Calculated properties

Task: estimate the HSE06 ΔSCF on r2SCAN+rVV10 geometries result for a Si atom (in C3H7Cl2Si; bonded to C and 2 Cl, and to O of the surface) of reacted Si(nPr)Cl3 (split into C3H7Cl2Si (on O) and Cl (on Si)) on dehydrated a-SiO2 (strained, exposed Si sites, 1.4 free OH nm⁻²) (surface concentration Γ = 0.69 nm⁻²) (remark: its lab check passed, but had no case like this; one small patch, and a learned potential made the glass; the surface is metastable, as it has a lower form; other products may be lower).
Answer: Si 2p3/2 XPS peak position on a binding-energy scale zeroed at the adsorbate-free surface's vacuum level and calibrated with one measured line 108.41 eV and Si 2p3/2 relative binding energy (substrate line set to zero) -0.44 eV

Task: estimate the HSE06 ΔSCF on r2SCAN+rVV10 geometries result for a surface Si atom (bonded to 3 Si, and to O of the adsorbate; level with the adsorbate-free surface's top heavy atom) beside reacted acetone (turned into C3H7O (with H from the slab, on Si)) on Si(100)-(2×1), with one H on each dimer atom (coverage 0.85 per nm²) (remark: other products may be lower).
Answer: Si 2p3/2 XPS peak position on a binding-energy scale zeroed at the adsorbate-free surface's vacuum level and calibrated with one measured line 104.73 eV and Si 2p3/2 relative binding energy (substrate line set to zero) 0.82 eV